DFT results

formula  symmetry  case  method  remark  result
Al₃AsTe₂  C2/m, No. 12  -  DFT (PBEsol)  -  mean density of states in a window of roughly ±0.4 eV centred on E_F 0.265 states/eV per atom; maximum phonon frequency at Γ (simulation cell) 303.2 1/cm
Ag2CuSi  P4/mmm  -  DFT (PBEsol)  -  V/N 15 Å3/atom
Rb₂LiIrI₂Br₄  C2/m, No. 12  -  GW (G0W0@PBE)  -  calculated band-gap energy 3.2 eV
TaVIr₂O₈  Immm, No. 71  (001) biaxial strain, ε = -1%  HISS  -  calculated band-gap energy 0.0 eV
ZnBiI  Cmcm, No. 63  +0.8% uniaxial deformation along [001]  rVV10  without LO-TO splitting  maximum zone-center phonon frequency (no LO-TO splitting) 175 1/cm
MgSrZnN₂  I4mm, No. 107  -  PET-OMat-S (machine-learned potential)  -  V/N 17 Å3/atom
BaIrO₂  Cmcm, No. 63  -  DFT (PBEsol)  -  enthalpy of formation -1.6 eV atom⁻¹
Cu₄TiTe₄  I4̄2m, No. 121  +0.75% uniaxial deformation along [110]  hybrid DFT (HSE06)  -  calculated band-gap energy 1.6 eV